chalcopyrite AgAlSe2 by PBEsol => c44 23.05 GPa, ν_VRH 0.366, polycrystalline longitudinal elastic wave velocity vl 4.139 km/s, vt (polycrystal) 1.904 km/s, θD from the mean sound velocity 221.2 K
copper cobalt germanide Cu3Co4Ge2 (space group #164) by LDA => net spin moment 0.19 μ_B/atom
MnInAl2 intermetallic (space group #139) by HSE06 (remark: doubtful; without LO-TO splitting) => highest Γ-point phonon frequency 237 cm-1
CsRb3Na4Se2Te2 (space group #107) by LMBJ => CBM effective mass 0.35 m₀
cesium indium gallium hydride Cs2InGaH4 (space group #38) by r2SCAN+D4 => CBM effective mass 0.14 m₀
La2PtAu intermetallic (space group #160) by PBEsol => product of resistivity and electron mean free path, averaged over directions 23.94 10⁻¹⁶ Ω m², bulk resistivity × MFP, basal plane 21.58 10⁻¹⁶ Ω m², ρλ along the c-axis 30.62 10⁻¹⁶ Ω m², ν_VRH 0.370, polycrystalline longitudinal elastic wave velocity vl 3.112 km/s, vt (polycrystal) 1.415 km/s
cinnabar (HgS), +1.6% biaxial strain in the (11-20) plane by LDA => strain energy per atom 2.306 meV atom⁻¹, mean biaxial stress (tension positive) 1.014 GPa
NaBC (space group P63/mmc) by LDA => median ħω of optical transitions 3.092 eV